Simulation summary

r²SCAN predicts that AgGaSn2 (No. 123) has a field gradient Vzz (Sn) of -1.23 ×10²¹ V/m² and a field gradient's asymmetry (Sn) of 0.00.

In experiments on TaN (ε, hexagonal B35), the band gap is 0 eV (a metal, no gap). HSE06 predicts that WC-type tantalum mononitride has a calculated band gap with spin-orbit coupling of 0.00 eV.

r²SCAN gives τ-manganese aluminum a mean Bader charge (Mn) of -0.51 e and a mean Bader charge (Al) of 0.51 e.

r2SCAN shifted to the HSE06 gap predicts that FrGa3 (No. 119) has a refractive index at long wavelengths of 5.36, an electronic permittivity of 28.7, a refractive index at 589 nm of 4.70, a birefringence at long wavelengths of 0.803, a birefringence at 589 nm of 1.371 and an onset of direct absorption at 1 per μm of 0.62 eV.

r2SCAN+U predicts that MnFe2F8 (No. 121) has a shear modulus of 35.2 GPa, a Young's modulus of 95.3 GPa, a Poisson ratio of 0.35, a density of 4.23 g/cm³, a hydrostatic bulk modulus of 104 GPa and a universal anisotropy index of 0.26.

r²SCAN gives Au2InSn3 (Ibam) an electrons per atom (filled shells, Sn 5s) of 1.7, a band centre from the Fermi level (filled shells, Sn 5s) of -6.92 eV, an electrons per atom (filled shells, Sn 5p) of 2.5 and a band centre from the Fermi level (filled shells, Sn 5p) of -3.41 eV.

r²SCAN gives LaTi2Ga4 (I4/mmm) an elastic constant (C11) of 184 GPa, an elastic constant (C12) of 68.7 GPa, an elastic constant (C13) of 44.0 GPa, an elastic constant (C33) of 151 GPa, an elastic constant (C44) of 9.3 GPa and an elastic constant (C66) of 65.6 GPa.

r²SCAN gives scandium(III) selenite (No. 176) an electrons per atom (filled shells, Sc 3d) of 1.2, a band centre from the valence band top (filled shells, Sc 3d) of -2.84 eV, an electrons per atom (filled shells, Se 4p) of 2.1, a band centre from the valence band top (filled shells, Se 4p) of -4.45 eV, an electrons per atom (filled shells, O 2p) of 4.9 and a band centre from the valence band top (filled shells, O 2p) of -2.25 eV.

r²SCAN predicts that Y4MgCu3 (Pmmm) has a reflectance (450 nm) of 41 %, a reflectance (550 nm) of 45 %, a reflectance (633 nm) of 47 % and a reflectance (650 nm) of 48 %.

r2SCAN+rVV10 shifted to the HSE06 gap gives Ba2Ce3Se8 (No. 12) a calculated onset above band gap of 0.15 eV, an onset of direct absorption at 10 per μm of 2.07 eV, a direct absorption at 589 nm of 12 per μm and an efficiency of an ideal solar cell 0.5 μm thick by direct absorption of 21.8 %.

r²SCAN gives K3PaU2O9 (No. 164) a formation energy of -3.26 eV per atom.

r²SCAN predicts that Ca2CuIn8 (No. 123) has a permittivity at 633 nm (ε1) of -25 and a permittivity at 633 nm (ε2) of 19.